First-principles data

We ran rev-vdW-DF2//r²SCAN+rVV10 on the etch step (*O)2SiF2 + CF4(g) → (*O)SiF3 + *OCF3 (CF4 breaking the Si-O back bond; once the site has reacted with 1 HF) on OH-terminated amorphous SiO2 (4.1 OH nm⁻²) (reacting Si: initial d(Si-F) = 1.57, 1.58 Å, d(Si-O) = 1.60, 1.61 Å, 1.61 Å bond broken, 1.45 nm² supercell) (remark: not checked against measurements; one patch of a glass that a learned potential made; one site of one small amorphous model; the surface is metastable, as it has a lower form) and found that its adsorption energy before reaction (negative if bound) is -0.23 eV, its reaction energy (from the separated reactants to the product) is -0.36 eV and its reaction energy (from the separated reactants to the product, at the best site found) is -0.51 eV.
We ran HSE06-D3(BJ)//r²SCAN+rVV10 on the etch step (*Ge)(*Si)SiF2 + HF(g) → (*Si)SiF3 + *GeH (HF breaking the Si-Ge back bond; once the site has reacted with 1 F2; Ge in place of one of the site's Si neighbours) on dimer-reconstructed Si(100)-(2×1) surface with each dimer atom capped by one F (1.18 nm² slab cell) (remark: not checked against measurements) and found that its adsorption energy before reaction (negative if bound) is -0.26 eV and its reaction energy (from the separated reactants to the product) is -0.92 eV.
When the etch step (*Ge)(*GeH)(*Si)Si(OH) + HF(g) → (*Ge)(*GeH)SiF(OH) + *SiH (HF breaking the Si-Si back bond) on (100)-oriented Si0.5Ge0.5 with every surface dimer passivated as Si–OH and Ge–H, on alternate sides of the dimer row (reacting Si initially bonded to O (1.66 Å), Si (2.36 Å), Ge (2.40 Å) and Ge (2.47 Å), breaking the 2.36 Å bond, cell area 1.22 nm²) is calculated with HSE06-D3(BJ)//r²SCAN+rVV10 (remark: not checked against measurements; one random arrangement of the alloy), the adsorption energy before reaction (negative if bound) is -0.66 eV and the reaction energy (from the separated reactants to the product) is -0.83 eV.
We ran RPBE//r²SCAN+rVV10 on the etch step (*Ge)2(*GeH)GeH + HCl(g) → (*Ge)2(*GeH)GeCl + H2(g) (HCl replacing H) on hydrogen-passivated Ge(100)-2×1 surface with one hydrogen atom on each dimer atom (A_cell = 1.28 nm²) (remark: not checked against measurements) and found that its adsorption energy before reaction (negative if bound) is 0.14 eV, its reaction energy (from the separated reactants to the separated products) is -0.55 eV, its reaction energy (from the separated reactants to the adsorbed products, before desorption) is -0.54 eV and its desorption energy of the gaseous product is -0.02 eV.
We ran ωB97M-V//r²SCAN+rVV10 on the reaction N-SiH2I* + NH3 → N-SiH2(NH2)* + HI (co-reactant's ligand exchange; following N-H* + SiH2I2 → N-SiH2I* + HI; the grafted Si is bonded to one NH of the surface) on β-Si3N4(0001) with 6.0 NH2 and 6.0 NH per nm² (1.50 nm² cell) (remark: not checked against measurements) and found that its adsorption energy before reaction (negative if bound) is -0.32 eV, its reaction energy (from the separated reactants to the separated products) is 0.45 eV, its reaction energy (from the separated reactants to the adsorbed products, before desorption) is -0.53 eV and its desorption energy of the gaseous product is 0.98 eV.
When the ligand transfer F* + Si(CH3)4 → CH3* + SiF(CH3)3, which hands CH3 to a top Mg atom (originally bonded to 5 F) on (110)-oriented MgF2 surface (1.58 nm² slab cell) is calculated with ωB97M-V//r²SCAN+rVV10 (remark: not checked against measurements), the adsorption energy before reaction (negative if bound) is -0.91 eV and the reaction energy (from the separated reactants to the adsorbed products, before desorption) is 0.89 eV.
We ran HSE06-D3(BJ)//r²SCAN+rVV10 on the ligand transfer O* + Htfac → O-H* + tfac* (tfac = trifluoroacetylacetonate), which hands tfac to a top Zn atom (originally bonded to 3 O) on bare wz-ZnO(10-10) (1.34 nm² slab cell) (remark: not checked against measurements) and found that its adsorption energy before reaction (negative if bound) is -1.27 eV, its reaction energy (from the separated reactants to the product) is -2.04 eV and its reaction energy (from the separated reactants to the product, in the surface's lowest form found) is -2.36 eV.
We ran RPBE//r²SCAN+rVV10 on the ligand transfer F* + BCl3 → Cl* + BFCl2, which hands Cl to the added Al atom (originally bonded to 5 F; already with 2 Cl in place of as many F) on α-AlF3(01-12) carrying one AlF3 adspecies (1.92 nm² slab cell) (remark: not checked against measurements) and found that its adsorption energy before reaction (negative if bound) is 0.17 eV.
When the ligand transfer F* + HCOOH → HCOO* + HF, which hands HCOO to a top Al atom (originally bonded to 3 O and 3 F) on fluorinated α-Al2O3 (0001) surface with an F coverage of 15.3 nm⁻² (1.37 nm² slab cell) is calculated with RPBE//r²SCAN+rVV10 (remark: not checked against measurements), the adsorption energy before reaction (negative if bound) is 0.09 eV.